Calculations on hexagonal La2O3(0001) with 11.6 HBr nm⁻² adsorbed on the initially clean surface (1.20 nm² surface cell) with r²SCAN+rVV10 (remark: a rebuilt layer, which a real surface needn't reach) yield a vacuum-level shift ΔE_vac from the unmodified surface, with the slab-interior potential as reference of 2.05 eV.

Calculations on the previously adsorbate-free (110) face of rutile-structure TiO2 loaded with 7.8 HBr per square nanometer (1.15 nm² surface cell) with RPBE//r²SCAN+rVV10 (remark: a rebuilt layer, which a real surface needn't reach; sensitive to the slab's thickness) yield a vacuum-level shift ΔE_vac from the unmodified surface, with the slab-interior potential as reference of 1.38 eV.

Calculations on Cl/β-Si3N4(0001) (reconstructed, no other adsorbates, Cl coverage 5.3 nm⁻²) (1.50 nm² surface cell) with HSE06//r²SCAN+rVV10 (remark: a rebuilt layer, which a real surface needn't reach) yield a vacuum-level shift ΔE_vac from the unmodified surface, with the slab-interior potential as reference of 0.44 eV.

Calculations on Si(111), each top Si atom capped by one F, after adsorption of 6.9 F nm⁻² (1.15 nm² surface cell) with rev-vdW-DF2//r²SCAN+rVV10 (remark: a rebuilt layer, which a real surface needn't reach; r2SCAN+rVV10 missed its lab check on level shifts) yield a vacuum-level shift ΔE_vac from the unmodified surface, with the slab-interior potential as reference of -0.12 eV.